DFT results

compound & symmetry & case & method & remark & formation energy [eV] \\
\hline
GeBrI & P3m1, trigonal & neutral missing bromine atom, 27 atoms per supercell, pure elements as reference & PET-OMat-S (machine-learned potential) & doubtful: it includes the strain energy of another functional's geometry & 2.39 \\